Calculated properties

[transition-state theory on optB88-vdW//r2SCAN+rVV10 (no better than guessing on published processes)] clean molybdenum (110) versus OH-terminated amorphous SiO2 (4.1 OH/nm²), initial uptake of triethylaluminium after the inhibitor aniline (100 Pa; a layer with a one-molecule gap in each cell wherever it stays), precursor at 10 Pa (remark: r2SCAN+rVV10 missed its lab check on sticking probabilities; first steps on ideal surfaces, not a film's selectivity; one patch of a glass that a learned potential made; the limits are for a further step that takes 1 s or no time; the slab has a lower form; this approach missed its lab check on selectivity; uptake on Mo(110) may be too high): lower bound on the uptake rate on Mo(110) relative to that on SiO2 at 250 °C, as log10 = -2.5, lower bound on the uptake rate on Mo(110) relative to that on SiO2 at 350 °C, as log10 = -5.2, log10(uptake rate on Mo(110) / uptake rate on SiO2) at 250 °C, upper limit = 0.0, log10(uptake rate on Mo(110) / uptake rate on SiO2) at 350 °C, upper limit = 0.0